First-principles data

We ran rev-vdW-DF2 on the band of the symmetric C-H stretch of CH3 bonded to O (3 modes per cell) at the reacting site after the step O-H* + Hf(OMe)4 → O-Hf(OMe)3* + MeOH on (101) surface of α-cristobalite SiO2 with 4.9 Q³ silanols/nm² (1.6 nm² per periodic cell) (remark: the product may have lower forms) and found that its mean internuclear distance r of the bonds taking part in the stretch is 1.104 angstrom.